formula; space group; functional; net magnetic moment μ [μ_B/atom]
Zr3CTe; Cmcm; r²SCAN; 0.00
KCuAl2Te4; #40; r²SCAN+rVV10; 0.00
Ba2PtTiO6; #225; r²SCAN; 0.00
CaPtSi; Pnma; r²SCAN; 0.00
Sc3RuC4; #71; r²SCANh; 0.00
arcanite (K2SO4); -; r²SCAN; 0.00
rocksalt ScAs; #225; GGA-PBEsol; 0.00
ordered K0.25Na0.75H; #221; HSE06+D3; 0.00
K2CaZn2Te4; #12; r²SCANh; 0.00
Sc2ON; #166; r²SCAN; 0.00
NaTa3S6; #155; r²SCAN+rVV10; 0.00
Na2SnP2; #36; r²SCAN+rVV10; 0.00
PbC4O4; #12; r²SCAN+rVV10; 0.00
V2Ga4Ge; #127; r²SCAN+rVV10; 0.00
Sr3SnTe4; #8; r²SCAN+rVV10; 0.00
YSiB3O8; #19; LDA; 0.00